With r²SCAN, we obtain for Na2 O7 Si3 [No. 15] a VB1–VB2 splitting of 0.00 eV.

Calculations on Ca1 Ge1 Se2 [No. 123] with r²SCAN yield a VB1–VB2 splitting of 1.58 eV.

Calculations on C2H8BrN [No. 15] with r2SCAN+rVV10 yield a VB1–VB2 splitting of 0.00 eV.

With r²SCAN, we obtain for RbTlBe2F6 [Imma] a VB1–VB2 splitting of 0.54 eV.